Computed values

We ran HISS on Cl_i in a-In-Ga-O (In:Ga = 3:1) (site where it relaxes to chloride at q = -1, with Cl–In bonds of 2.56 and 2.60 Å, Fermi level at the CBM, referenced to ½Cl2) (remark: a learned potential made the glass; not checked against measurements; one site in one model) and found that its formation energy (charge -1) is -0.59 eV.

We ran rev-vdW-DF2 on the sublimation Zn4(C5H9O2)4(Et)4(s) → Zn4(C5H9O2)4(Et)4(g) (C5H9O2 has SMILES [O-]CC1CCCO1) (molecular crystal, space group I41/a, 2 formula units per primitive cell) (remark: this method missed its lab check on differences between like compounds) and found that its change in zero-point energy on sublimation is -1.4 kJ/mol.